Simulation summary

Crystal; Space group; Theory; Cell volume per atom [A^3/atom]
NiSc5N4; P6_3/mmc, #194; r2SCAN meta-GGA; 12
Lu2W3O12; R-3c, #167; r2SCAN meta-GGA; 21
Li5TaO5; C2/m; r2SCAN meta-GGA; 10
BeP2N4; I-42d, #122; r2SCAN meta-GGA; 9